DFT results

With rev-vdW-DF2, we obtain for HCOO coadsorbed with EtCp on Ir(111) (EtCp preadsorbed at 1.2 nm⁻²) (in-plane cell area 1.61 nm²) a q_Bader(ads) of -0.55 e, an adsorption-induced work function change of -0.13 eV and a highest harmonic vibrational frequency of the adsorbate of 2937 cm⁻¹.